Simulation summary

## 2H-chromium diselenide
r2SCAN+rVV10 results
lowest optical-branch frequency at the BZ center (negative for an imaginary mode): 25.13 cm⁻¹

## Sn2GeSi [#115], 3 GPa
DFT-PBEsol results
lowest optical-branch frequency at the BZ center (negative for an imaginary mode): 46.59 cm⁻¹

## GeBi2In2Te7 [#164]
rVV10 results
lowest optical-branch frequency at the BZ center (negative for an imaginary mode): -63.87 cm⁻¹

## Ga3AlP2As2 [#8]
DFT-PBE results
lowest optical-branch frequency at the BZ center (negative for an imaginary mode): 65.84 cm⁻¹